When aqueous [Zr(C2H2O3)(OH)2(H2O)3] (distorted pentagonal bipyramidal, singlet, ligand bound by 1 alcohol O and 1 carboxyl O; ligand, in any protonation state: glycolate) is calculated with ωB97M-V/SMD//B3LYP-D4 with no outer waters, the E(HOMO) is -9.685 eV, the lowest unoccupied MO energy (orbital may be spatially diffuse) is 0.579 eV, the solvation energy ΔE_solv in implicit solvent is -231.7 kJ mol⁻¹ and the dipole moment is 17.18 D.

When [Hf(C2O4)(OH)3(H2O)]⁻(aq) (distorted octahedral, singlet, ligand bound by 2 carboxyl O; ligand, in any protonation state: oxalate) is calculated with ωB97M-V/SMD//B3LYP-D4 with no outer waters, the E(HOMO) is -9.910 eV, the lowest unoccupied MO energy (orbital may be spatially diffuse) is 0.749 eV, the solvation energy ΔE_solv in implicit solvent is -342.3 kJ mol⁻¹ and the total dipole moment (COM origin) is 13.85 D.

We ran ωB97M-V/SMD//B3LYP-D4 with no outer waters on aqueous [Fe(CH2O2)(OH)(H2O)4]²⁺ (octahedral, sextet, ligand bound by 1 carboxyl O, protonated at carboxyl O; ligand, in any protonation state: formate) and found that its E(HOMO) is -11.545 eV, its lowest unoccupied MO energy (orbital may be spatially diffuse) is -1.889 eV, its solvation energy ΔE_solv in implicit solvent is -919.3 kJ mol⁻¹ and its total dipole moment (COM origin) is 12.00 D.

We ran ωB97M-V/SMD//B3LYP-D4 with no outer waters on aqueous [Hf(C6H5O7)(OH)2(H2O)2]⁻ (capped octahedral, singlet, ligand bound by 1 alcohol O and 2 carboxyl O, protonated at carboxyl O; ligand, in any protonation state: citrate) and found that its E(HOMO) is -9.584 eV, its lowest unoccupied MO energy (orbital may be spatially diffuse) is 0.679 eV, its solvation energy ΔE_solv in implicit solvent is -349.1 kJ mol⁻¹ and its total dipole moment (COM origin) is 15.31 D.